DFT results

1. hydroxylated monoclinic ZrO2(-111), with 4.5 bridging OH per nm², surface Zr atom (bonded to 6 O; 1.3 Å below the adsorbate-free surface's top heavy atom) beside intact adsorbed AlMe2Cl, coverage 0.75 per nm²: PBEsol ΔSCF on r2SCAN+rVV10 geometries (remark: its lab check passed, but had no case like this; partly dissociated, with a bond stretched by over 18%; a bond of the surface opens; less sure for a transition metal in a compound) core-level Zr 3d5/2 binding-energy shift (relative to the substrate's own line) 0.40 eV